We ran transition-state theory on HSE06-D3(BJ)//r²SCAN+rVV10 on the reaction O-H* + Ru(cymene)(chd) → O-Ru(cymene)(chd·H)* (Ru(cymene)(chd) = (1,3-cyclohexadiene)(p-cymene)ruthenium) at a full inhibitor layer of (dimethylamino)trimethylsilane (bound by SiMe3(NMe2) + H* → SiC3H9* + C2H7N; 2.8 per nm²) on a-SiO2 (4.1 OH/nm²) (cell footprint 1.45 nm², gas pressure set to 10 Pa) (remark: not checked against measurements; a spectator ligand has slipped on or left its metal; one patch of a glass that a learned potential made; the product can fall back, so it assumes a further step that takes 1 s; the slab has a lower form; with estimated vibrations) and found that its log10 of the net rate per site in s⁻¹, ignoring competing reactions (150 °C) is -35.9, its log10 of the net rate per site in s⁻¹, ignoring competing reactions (250 °C) is -32.2 and its log10 of the net rate per site in s⁻¹, ignoring competing reactions (350 °C) is -29.6.